Simulation summary

a-HfO₂ (6.7 OH/nm²), inhibitor layer of (dimethylamino)dimethyl(octyl)silane (bound by SiMe2(nOct)(NMe2) + H* → SiC10H23* + C2H7N), A = 1.19 nm² per cell
functional: rev-vdW-DF2//r2SCAN+rVV10
remark: r2SCAN+rVV10 missed its lab check on layers' densities and losses; one patch of a glass that a learned potential made; sensitive to the site; this layer may not form
saturation coverage (until sites run out or further molecules gain over 1.0 eV less than the first): 3.3 molecules per nm²

clean copper (100) surface, inhibitor layer of butanethiol (bound by BuSH → C4H9S* + ½ H2), A = 1.01 nm² per cell
functional: r2SCAN+rVV10
remark: this method missed its lab check on layers' densities and losses
saturation coverage (until sites run out or further molecules gain over 1.3 eV less than the first): 5.9 molecules per nm²